First-principles data

## amorphous SiO2 with 4.1 OH per nm², reaction O-H* + MoCl5 → O-MoCl4* + HCl at a full inhibitor layer of butylphosphonic acid (bound by BuPO3H2 + OH* → PC4H10O3* + H2O; 3.4 per nm²), 1.45 nm² cell, gas at 10 Pa
transition-state theory on optB88-vdW//r2SCAN+rVV10 results
remark: not checked against measurements; a higher saddle may lie on the way; from a constrained structure, not a true saddle; one patch of a glass that a learned potential made; the slab has a lower form; with estimated vibrations
log10(r_net / s⁻¹) per site at 250 °C, competing reactions neglected: -21.6
log10(r_net / s⁻¹) per site at 400 °C, competing reactions neglected: -16.9
log10(r_net / s⁻¹) per site at 550 °C, competing reactions neglected: -13.9

## amorphous Al2O3 film surface with an areal OH density of 7.2/nm², reaction [C8H17S]* + MoCl5 → Cl* + [C8H17S]MoCl4 at a full inhibitor layer of 1-octanethiol (bound by OctSH + OH* → C8H17S* + H2O; 4.5 per nm²), less one molecule per cell,, lateral cell area 1.11 nm², under 10 Pa of gas
transition-state theory on r2SCAN+rVV10 results
remark: not checked against measurements; from a constrained structure, not a true saddle; in the adsorbed product the ligand only bridges to the surface; one patch of a glass that a learned potential made; the slab has a lower form; the true top may be higher; with estimated vibrations
log10(r_net / s⁻¹) per site at 250 °C, competing reactions neglected: 3.3
log10(r_net / s⁻¹) per site at 400 °C, competing reactions neglected: 2.1
log10(r_net / s⁻¹) per site at 550 °C, competing reactions neglected: 1.3

## bare Ru(0001), reaction [C6H15O3Si]* + Ru(dmbd)(CO)3 → [C6H15O3Si]Ru(dmbd)(CO)2* + CO (Ru(dmbd)(CO)3 = tricarbonyl(2,3-dimethylbutadiene)ruthenium) at a full inhibitor layer of trimethoxy(propyl)silane (bound by Si(nPr)(OMe)3 → SiC6H15O3* + ½ H2; 1.9 per nm²), 1.57 nm² cell, gas at 10 Pa
transition-state theory on r2SCAN+rVV10 results
remark: not checked against measurements; with estimated vibrations
log10(r_net / s⁻¹) per site at 150 °C, competing reactions neglected: -17.8
log10(r_net / s⁻¹) per site at 250 °C, competing reactions neglected: -15.0
log10(r_net / s⁻¹) per site at 350 °C, competing reactions neglected: -13.0

## amorphous Si3N4 surface with 4.3 NH2 nm⁻² and 4.3 NH nm⁻², reaction N-H* + RuCp2 → N-Ru(C5H5)* + CpH (RuCp2 = bis(cyclopentadienyl)ruthenium) at a full inhibitor layer of acetylacetone (enol) (bound by Hacac + NH2* → C5H7O2* + NH3; 3.4 per nm²), lateral cell area 1.16 nm², under 10 Pa of gas
transition-state theory on rev-vdW-DF2//r2SCAN+rVV10 results
remark: not checked against measurements; from a constrained structure, not a true saddle; its edge-sharing tetrahedra may be unusually reactive; one patch of a glass that a learned potential made; the final products' energy is unknown; the slab has a lower form; with estimated vibrations
log10(r_net / s⁻¹) per site at 150 °C, competing reactions neglected: -68.6
log10(r_net / s⁻¹) per site at 250 °C, competing reactions neglected: -55.6
log10(r_net / s⁻¹) per site at 350 °C, competing reactions neglected: -46.7